Mg2HgZn5Te8 (space group #156)
functional: HSE06
remark: without LO-TO splitting
top optical phonon: 292 cm-1

Mg2Co3Ga (space group #166), +2% biaxial strain in the (0001) plane, other dimensions held
functional: r²SCAN
mean distance to the nearest neighbour: 2.614 Å
shortest distance from Ga to its first shell of neighbours: 2.474 Å
longest distance from Ga to its first shell of neighbours: 2.474 Å

MoW3O12 (space group #6), +1.6% biaxial strain in the (001) plane
functional: PET-MAD-S 1.6 (machine-learned potential)
lowest optical phonon at the zone centre (negative if imaginary): -195.2 cm⁻¹

LaNiBi2 (space group #129), on the lattice of LaPdBi2
functional: SevenNet-l3i5 (machine-learned potential)
remark: without LO-TO splitting
top optical phonon: 115 cm-1

Pd4Ni (space group #139), +1% uniaxial strain along [110]
functional: MACE-MPA-0 (machine-learned potential)
energy relative to the unstrained cell: 0.418 meV/atom
uniaxial stress, positive in tension: 0.927 GPa

CN2OS2 (space group P212121)
functional: LAK
remark: doubtful
hole mass (harmonic mean over directions): 5.577 m_e

silicon monotelluride (SiTe) (space group #36)
functional: GW (G0W0@r2SCAN)
calculated band gap: 1.15 eV
experimental value: SiTe (amorphous): optical gap = 1.24 eV (mobility edge to mobility edge transition, pump-probe reflectivity)

Mn2CoSn (space group #216), -1.2% uniaxial strain along [111]
functional: PBEsol
remark: doubtful; without LO-TO splitting
top optical phonon: 254 cm-1

Y5Pb2O12 (space group #12)
functional: MACE-MPA-0 (machine-learned potential)
shear modulus (Hill average): 48.45 GPa
Young's modulus (Hill average): 129.5 GPa
Poisson's ratio (Hill average): 0.336
longitudinal speed of sound in a polycrystal: 5.623 km/s
transverse speed of sound in a polycrystal: 2.794 km/s
elastic Debye temperature: 380.2 K

Sc2GeSe (space group R-3m), on the lattice of Sc2GeS
functional: r²SCAN
phonon-limited resistivity at 300 K: 19.0 μΩ cm

TaNb5N6 (space group #155)
functional: LDA
density of states within about 0.4 eV of the Fermi level: 0.153 states/eV per atom

MoW3S12 (space group P4)
functional: rVV10
mean electron mass: 0.42 m_e